Calculated properties

formula, symmetry, case, functional, calculated band gap of the bands used [eV]
monoclinic Li4Zn3O5, C2, "temperature: 300, carriers: holes, doping: 19", r2SCAN's bands with HSE06's correction to the gap (without spin-orbit coupling), 3.86
hexagonal KScO2, P63/mmc, "temperature: 300, carriers: electrons, doping: 19", r2SCAN's bands with HSE06's correction to the gap (without spin-orbit coupling), 5.48